Computed values

According to HSE06//r²SCAN+rVV10, Ge(100)-(2×1):H,OH in which every dimer carries one OH and one H and every OH sits on the same side of the row (A = 1.28 nm² per surface cell) has an E_VBM − E_vac for the upper half of the slab of -5.29 eV and a LUMO level of the upper half of the slab relative to vacuum of -3.54 eV.
At the r²SCAN with a full core hole level, an O atom (neighbours Ga at 1.83 Å (which has 4 O), Zn at 1.99 Å (4 O), Zn at 2.02 Å (4 O), Zn at 2.27 Å (5 O)) in amorphous ternary oxide containing gallium and zinc in a mole ratio of 1 to 5 (melt-quench model no. 6, without defects, 1 eV smearing, energy calibration from the experimental ZnO peak position) (remark: not checked against measurements; a learned potential made the glass) shows a maximum cross section σ_max of the sole O K-edge absorption peak of 0.98 Mb.